Computed values

Crystal, Symmetry, Theory, Shear modulus μ [GPa], Elastic modulus (E) [GPa]
CuAu-ordered In0.5Ga0.5P, #115, r2SCAN+rVV10, 43, 110
BeV2O6, #5, r2SCAN+U, 22, 47
LiNbSiO5, #14, r2SCAN, 57, 147
CaGaGeN3, #9, r2SCAN, 75, 195
LiMgZnBeScSe5, Pm, r2SCAN, 30, 76
Ti3PdPt3AlGe4, #160, r2SCAN, 47, 127
Pt2SnBi, #187, r2SCAN+rVV10, 39, 107
ZnBe3Te4, R3m, r2SCAN+rVV10, 37, 91
Ag5Pb3Zn8In(AsO4)12, #5, r2SCAN, 33, 90
Th2BCl2, R-3m, r2SCAN+rVV10, 22, 56
La3ZnAlSeS6, #173, r2SCAN+rVV10, 30, 79
Rh2ZnIn, Fm-3m, r2SCAN+rVV10, 80, 209